{"formula": "bare GaSb(110)", "case": "reaction AsH2C(CH3)3(g) → AsH2* + C(CH3)3* (dissociative adsorption; AsH2 goes to the Ga atom and C(CH3)3 to the Sb atom) at two bonded surface atoms (bare Ga and bare Sb), 1.58 nm² slab cell", "xc": "r²SCAN+rVV10", "length of the new As-Ga bond in the product [Å]": 2.46, "length of the new C-Sb bond in the product [Å]": 2.24}